YMn4Si2 [Cmmm, No. 65] | DFT (r2SCAN) | theoretical band gap: 0.00 eV
Mg2Cd2TeSe3 [C2, No. 5] | HSEsol | average volume per atom: 28.4 Å³/atom
K2Pt2Sn [C2/c, No. 15], (1 0 1) surface plane | r2SCAN+rVV10 | vacuum work function: 3.22 eV
MnPt4 [I4/m, No. 87] | DFT (r2SCAN) | bulk modulus B: 227 GPa
AgCdInSe3 [Cm] | HSE06 with spin-orbit coupling where it matters, averaged at 300 K, over all directions | avg. mh* at the HSE06 level: 0.53 m₀
Cs2Zn3S4 [Ibam, No. 72] | r2SCAN+rVV10 | elastic shear modulus: 21 GPa | Young's modulus of elasticity: 52 GPa
LiCuIn2Te4 [I-4, No. 82], (1 0 1) surface plane | r2SCAN+rVV10 | surface energy σ: 0.48 J/m2
Cd3ZnO4 [Pmn21] | r2SCAN+rVV10 | crystallographic density Dx: 6.52 g/cm^3 | energy above the lowest-energy combination of other phases: 89 meV/atom | E_coh: 3.45 eV per atom